Calculated properties

Compound & Space group & Functional & N(E) within ~0.2 eV of E$_F$ [states/eV per atom] & Mean magnitude of the group velocity on the Fermi surface [10⁵ m/s] & Hill-averaged shear modulus G$_H$ [GPa] & Polycrystalline Young's modulus (Hill) [GPa] & Elastic stiffness coefficient c$_{11}$ [GPa] & Elastic stiffness coefficient c$_{12}$ [GPa] \\
\hline
GeSe$_2$Ta & P-6m2, #187 & HSE & 0.387 & 4.888 & 32.88 & 85.35 & 141.5 & 32.84 \\